Computed values

compound; space group; case; experiment; theory; remark; result
L21 Co₂FeAl; -; ε_[001] = -1.2%, uniaxial; -; PBEsol+SOC; -; theoretical bandgap 0.00 eV
monoclinic Ag₄ZrTe₃S; Cm, No. 8; keeping the Ag₄TiTe₃S lattice; -; HSE06; without LO-TO splitting; highest optical phonon frequency at Γ 370 1/cm
rhombohedral Be₃Zn₂SeTe₄; R3m, No. 160; ε_[112̄0] = -0.75%, uniaxial; -; PBEsol; doubtful; low-frequency dielectric constant 9.6
rhombohedral VMo₂CrO₆; R3, No. 146; at a pressure of 2 GPa; -; HSE06; -; theoretical bandgap 0.00 eV
monoclinic Sr₂PbGe₃Sb₃As; Cm, No. 8; -; -; r2SCAN; -; "mass density 5.847 g/cm³; average nearest-neighbor distance ⟨dNN⟩ 2.842 angstrom; a-axis length 18.60 angstrom; length of lattice vector b 4.301 angstrom; unit cell dimension c 7.458 angstrom; conventional unit cell angle β 97.89 °"
L1₂-ordered Pt₃Ag; -; +1.6% [001] uniaxial strain, lateral dimensions fixed; -; rVV10; doubtful; density of states N(E) averaged over approximately EF ± 0.2 eV 1.021 states/eV per atom
rhombohedral BeCd₃TeSe₃; R3m, No. 160; -; -; BEEF-vdW; doubtful; harmonic mean of the directional hole effective masses 0.285 m0
tetragonal SrAlPt₂Sn; I4̄m2, No. 119; -; -; SCAN; -; heat of formation -1.04 eV/atom
L12 FePd₃; Pm3̄m, No. 221; at a pressure of 10 GPa; FePd3 (Cu3Au type, Pm-3m) at ambient pressure: saturation moment per atom 1.1 μB (polycrystal, atomically ordered, extrapolated to 0 K, magnetisation); HSE06; -; net spin moment 1.15 μB per atom
rhombohedral Li₂HfWO₆; R3̄, No. 148; -; -; HSE06; -; "c13 106.9 GPa; c33 262.1 GPa; c44 113.1 GPa; VRH Poisson's ratio 0.232; isotropic aggregate VP 6.150 km/s; speed of sound (shear waves, polycrystal) 3.635 km/s"
rhombohedral SrSc₂HfO₆; R3̄, No. 148; -; -; r2SCAN; without LO-TO splitting; highest optical phonon frequency at Γ 635 1/cm
MgAlGaSnAs4; I-4; -; -; optB86b-vdW; -; "harmonic mean of the directional hole effective masses 0.130 m0; ΔE_mix vs. I4̄2m MgGa₂SnAs₄ and I4̄2m MgAl₂SnAs₄ 1.382 meV per atom"
K2ThBr6; P-31m; +2% uniaxial strain along [11-20]; -; r2SCAN+D3(BJ); -; mean atomic volume 40.1 Å³ per atom
cubic SnF₃; Fm3̄m, No. 225; -; -; SCAN+rVV10; -; mean atomic volume 20.4 Å³ per atom
hexagonal YZr₃; P6̄m2, No. 187; -; -; r2SCAN; -; "a-axis length 3.332 angstrom; unit cell dimension c 10.56 angstrom; mass density 5.930 g/cm³; average nearest-neighbor distance ⟨dNN⟩ 3.199 angstrom"
BaAuGe3; I4mm; -; -; MVS; -; density of states N(E) averaged over approximately EF ± 0.2 eV 0.211 states/eV per atom
trigonal TiV₂WN₄; P3m1, No. 156; -; -; rev-vdW-DF2; -; heat of formation -1.24 eV/atom
tetragonal GeSi₄C₅; I4̄, No. 82; -; -; PBEsol; -; heat of formation -0.14 eV/atom
GaO; Immm; +1.5% biaxial strain in the (001) plane; -; PBEsol; -; mean atomic volume 13.7 Å³ per atom
hexagonal Zr₃Pt₂PdZn₃; P6̄2m, No. 189; -; -; r2SCAN+SOC; -; density of states N(E) averaged over approximately EF ± 0.2 eV 0.577 states/eV per atom
orthorhombic TiNb₂Sb; Ama2, No. 40; -; -; PBEsol; doubtful; "electron-phonon coupling strength λ 0.986; conduction-electron mean free path at room temperature 1.268 nm"
rhombohedral Ba₂LaBiO₆; R3̄, No. 148; -; -; PBEsol; -; "frequency of the lowest Γ-point optical mode (negative values denote imaginary frequencies) 30.40 1/cm; mean high-frequency relative permittivity 4.961; zero-frequency electronic refractive index (directional average) 2.227; optical anisotropy Δn (ne − no) -0.042"
tetragonal LaScAg₂F₈; I4/mmm, No. 139; -; -; LDA; doubtful; harmonic mean of the directional hole effective masses 8.158 m0
Ba2SrSc; F-43m; -; -; r2SCAN; -; theoretical bandgap 0.00 eV
orthorhombic VMoIrCu; Pmmm, No. 47; -; -; HSEsol; -; "density of states N(E) averaged over approximately EF ± 0.2 eV 0.440 states/eV per atom; average Fermi velocity 5.779 10⁵ m/s"
rock-salt BaO; Fm-3m; -0.5% biaxial strain in the (110) plane; -; PET-OMAD-S+D3(BJ) (machine-learned potential); -; "E_strain 0.436 meV per atom; mean in-plane stress σ∥ (positive = tensile) -0.694 GPa"
monoclinic MgLi₂SnSe₃Te; Cm, No. 8; -; -; mTASK; -; effective mass of electrons 0.57 m0
CdGa2HfO6; P-3m1; -; -; HSE06+D3(BJ); -; theoretical bandgap 2.73 eV
cubic ZrMoZn₄; F4̄3m, No. 216; -; -; PET-OMat-S (machine-learned potential); -; mean atomic volume 15.3 Å³ per atom
tetragonal Y₅In; P4/mmm, No. 123; -; -; HSE06; -; theoretical bandgap 0.00 eV
monoclinic CsAlS₂; C2/c, No. 15; -; -; r2SCAN; -; theoretical bandgap 4.09 eV
monoclinic AgIn₄; C2/m, No. 12; -; -; r2SCAN; -; mean atomic volume 23.9 Å³ per atom